{"formula": "K3UCl6", "sg": "P21/c", "xc": "HSE06", "calculated least direct gap [eV]": 3.13}
{"formula": "barium indium aluminum selenide (Ba2InAlSe5)", "sg": "Cmc21, no. 36", "xc": "r2SCAN+rVV10", "calculated least direct gap [eV]": 1.59}